Simulation summary

(100)-oriented Pt2FeW surface [I4/mmm, tetragonal], 3.8 Å slab by HSE06 => DOS near E_F (about ±0.2 eV) 0.363 states/eV per atom, spin polarisation in the vicinity of the Fermi level -0.86 %, highest spin magnetic moment among all atomic sites 3.389 Bohr magnetons
4H-niobium(IV) selenide [P-6m2, hexagonal] by BEEF-vdW => DOS near E_F (about ±0.4 eV) 0.753 states/eV per atom
rock-salt hafnium monocarbide [Fm-3m, cubic], Hf-site Pt, substituted fraction x = 1/16 by PBEsol => DOS near E_F (about ±0.4 eV) 0.149 states/eV per atom
K2HF [R-3m, rhombohedral] by PBEsol => Debye temperature from elastic constants 322.4 K
Ga2PdCaGe [I4mm, tetragonal], neutral Ca antisite on the Pd site, 25-atom simulation cell by r2SCAN => DOS near E_F (about ±0.4 eV) 0.278 states/eV per atom
Cu3SbTe4 [Pmn21], (010) surface, 14.6 Å film by r2SCAN => avg. NN distance r_NN 2.573 Å, slab thickness between the outermost nuclei 12.74 Å, shortest nearest-neighbor distance 2.468 Å
Bi4Y5Se [I4/m, tetragonal], neutral Y vacancy (next to 5 Bi and 1 Se), 30-atom supercell, referenced to the pure elements by HSE06 (remark: doubtful: it includes the strain energy of another functional's geometry) => E_f 2.8 eV
Au5Ag6Ga, (001) film, about 12 Å thick ({110} on the underlying tetragonal axes) by PBEsol (remark: doubtful) => DOS near E_F (about ±0.2 eV) 0.351 states/eV per atom